Simulation summary

We ran RPA@r2SCAN on PbPtHf2 (P4/mmm, No. 123) and found that its energy of mixing from Hf3Pb and Pt3Pb in the Pm-3m structure is -286.7 meV/atom.